Computed values

| crystal | symmetry | case | functional | remark | result |
|---|---|---|---|---|---|
| Ir$_{3}$Sc$_{3}$Ge$_{2}$Si | P31m | Pt substituting for Ir, 1 of 9 replaced | optB86b-vdW | - | electronic density of states near the Fermi level (within about 0.4 eV) 0.384 states/eV per atom |
| TaSi$_{2}$ (tantalum disilicide) | P3$_{2}$12 | Sb substituting for Ta, 1 of 9 replaced | HSE06 | doubtful: it includes the strain energy of another functional's geometry | energy of substitution 6.12 eV |